Formula & System & Theory & Remark & Core-level F 1s binding energy (from the vacuum level of the adsorbate-free surface, calibrated to one measured line) [eV] \\
\hline
bare monoclinic-phase HfO$_2$ (001) substrate & F atom (bonded to 2 Hf of the surface) of reacted MoF6 (split into F4Mo (on Hf and O) and 2 × F (on Hf)), coverage 0.95 per nm² & HSE06 ΔSCF on r2SCAN+rVV10 geometries & its lab check passed, but had no case like this; the surface is metastable, as it has a lower form; other products may be lower & 690.17 \\